Simulation summary

At the r2SCAN+U level, Mn₃(AsO₄)₂ (manganese(II) arsenate) [P2₁/c] shows an effective density of valence states at 300 K of 2e+20 per cm³, a distance to the next valence band of its spin of 0.00 eV and a distance to the valence top of the other spin of 0.27 eV.